Crystal  Space group  Case  Method  Remark  Result
rutile vanadium dioxide  -  -  WC  -  net magnetization 0.33 μB/atom
VCuRb2Cl6  P-3m1, no. 164  -  GGA-PBEsol  -  heat of formation -1.46 eV per atom
VTaCN  R-3m, no. 166  -  SevenNet-0 (machine-learned potential)  -  heat of formation -0.79 eV per atom
Cd2Mn2SSe3  P1  +2.4% uniaxial strain along [001], other dimensions held  GGA-PBEsol  -  net magnetization 0.00 μB/atom
AlPdSr  P-62m, no. 189  -  r²SCAN  -  bulk modulus B 62 GPa
La3Rh2NiSn3  P-62m  -  GGA-PBEsol  -  elastic stiffness coefficient c33 159.8 GPa; elastic stiffness coefficient c44 53.20 GPa; ν (Hill average) 0.310; aggregate compressional wave velocity VP 4.269 km/s; transverse elastic wave velocity in the polycrystal 2.239 km/s; θD^el 266.5 K
KNaCu2C4  P4/mmm  -  GGA-PBEsol  -  energy at which optical absorption first reaches 10 per micrometre 2.015 eV; reflectivity R(λ = 589 nm) 23.79 %; index of refraction n for 589 nm light 2.764; extinction coefficient at 589 nm 0.584; index of refraction n for 193 nm light 1.589; extinction coefficient at 193 nm 0.582
BiAlS2  P2/c, no. 13  -  PET-OMAD-S (machine-learned potential)  -  heat of formation -0.81 eV per atom
VHf2S2Se4  Cm, no. 8  -1% biaxial strain parallel to (001)  vdW-DF2  -  DOS within ~0.2 eV of EF 0.464 states/eV per atom; spin polarization near the Fermi level 78.31 %; max. atomic spin moment ms 1.162 μB
Sc3LaAs4Se4  Pm, no. 6  +0.75% biaxial strain parallel to (010)  GGA-PBEsol  -  strain energy 1.009 meV per atom; mean in-plane stress σ∥ (positive = tensile) 1.089 GPa
Pt2V2S6TeSe  P1, no. 1  treated as non-magnetic  rMS-RPBEl  -  DOS within ~0.4 eV of EF 0.440 states/eV per atom
NpPt  Cmcm  +1% biaxial strain in the (001) plane  PET-OMat-S (machine-learned potential)  -  average volume per atom 22.7 Å³/atom
Sn4CuAu4  I-42m, no. 121  -  GGA-PBEsol  -  average volume per atom 21.5 Å³/atom
SiH2Br2  C2/c, no. 15  at 4 GPa  rVV10  -  calculated VBM–CBM gap 4.10 eV
Sc2Y6O  Fm-3m, no. 225  -  MACE-MPA-0 (machine-learned potential)  -  min. optical phonon freq. at Γ (imag. as negative) 50.52 cm⁻¹
MnPb4Se2Te3  I4mm, no. 107  -2.4% biaxial strain parallel to (001)  HSE  not the ground state  calculated VBM–CBM gap 0.68 eV